| crystal | system | theory | remark | result |
|---|---|---|---|---|
| Si(100)-(2×1), with one F on each dimer atom | etch step (*Si)2CF2 + HF(g) → (*Si)CHF2 + *SiF (HF breaking the C-Si back bond; once the site has reacted with 1 F2; C in place of the reacting Si atom), 1.18 nm² cell | HSE06-D3(BJ)//r2SCAN+rVV10 with a CCSD(T) cluster correction | not checked against measurements | adsorption energy before reaction (negative if bound) -0.23 eV; reaction energy (from the separated reactants to the product) -1.17 eV |
| low-cristobalite SiO2(101) with 4.9 single silanol groups per square nanometre | reaction O-SiHCl2* + H2O → O-SiHCl(OH)* + HCl (co-reactant's ligand exchange; following O-H* + SiHCl3 → O-SiHCl2* + HCl; the grafted Si is bonded to one O of the surface), 1.63 nm² cell | RPBE//r2SCAN+rVV10 | not checked against measurements | adsorption energy before reaction (negative if bound) -0.36 eV; reaction energy (from the separated reactants to the separated products) -0.21 eV; reaction energy (from the separated reactants to the adsorbed products, before desorption) -0.24 eV; desorption energy of the gaseous product 0.03 eV |